La$_2$InTe (Cmcm) by PET-MAD-S 1.6 (machine-learned potential) → E$_f$ -1.29 eV atom⁻¹